Calculated properties

WSSe homobilayer stacked AbA AbA, atomic sequence Se-W-S-S-W-Se from the bottom, compressed along the stacking direction at 1 GPa, stacking written bottom first, anions in caps
functional: r²SCAN+rVV10
remark: not checked against measurements
enthalpy relative to AbA BcB stacking: 105.52 meV per unit cell
van der Waals gap (distance between facing atomic planes): 3.562 Å